Simulation summary

- InGaZnO₄ (amorphous, low density, 5.53 g/cm³), O atom (bonded to 1 In, 1 Ga and 1 Zn at 1.87 to 2.09 Å), defect-free quenched configuration #1: HSE06 on r2SCAN geometries (remark: such values missed their lab check; a learned potential made the glass) ¹⁷O quadrupolar coupling constant C_Q 4.10 MHz
- a-SiO₂ (4.1 OH/nm²), Si atom (in a molecule with no bond to the surface; bonded to N and 3 C; one of 2 alike) of intact adsorbed SiMe3(NHSiMe3), coverage 0.69 × 10¹⁴ cm⁻²: r2SCAN on r2SCAN+rVV10 geometries (remark: one small patch, and a learned potential made the glass; the surface is metastable, as it has a lower form) ground-state Bader charge of Si 2.87 e, QTAIM charge of Si in the presence of the core hole, including the hole's charge 2.10 e, ΔN_Bader of the adsorbate (core-hole state minus ground state, overestimates charge transfer) 0.06, max–min spread in initial-state Si 2p3/2 chemical shifts among like atoms 0.12 eV
- single titanium atom substituted into the molybdenum lattice 4.6 Å beneath the (100) face: RPBE on rescaled rev-vdW-DF2 geometries (remark: the same calculation in rev-vdW-DF2 missed its lab check on pure metals) substitution energy of Ti for Mo relative to bulk Ti and bulk Mo -0.51 eV
- monoclinic hafnia, Hf-site Au (AuHf), charge 0, spin 1/2, about C1 symmetry, nucleus: O with 3 Hf at 2.06 to 2.16 Å and 1 O at 2.36 Å, 2.36 Å from the atom with the most spin: r2SCAN on HSE06 geometries (remark: this charge is never the stable one) ¹⁷O quadrupole coupling constant -2.79 MHz, site spin magnetisation (Voronoi-cell integration) 0.201 electrons
- bare Ru(0001), reaction [C6H17N2Si]* + Ru(EtCp)2 → EtCp* + [C6H17N2Si]Ru(EtCp)* (Ru(EtCp)2 = bis(ethylcyclopentadienyl)ruthenium) at a full inhibitor layer of bis(dimethylamino)dimethylsilane (bound by SiMe2(NMe2)2 → SiC6H17N2* + ½ H2; 1.9 per nm²), 1.57 nm² cell: r2SCAN+rVV10 (remark: not checked against measurements; a structure isn't fully relaxed; from a constrained structure, not a true saddle) transition-state energy referenced to the reactants at infinite separation 3.80 eV, activation barrier from the adsorbed state 4.59 eV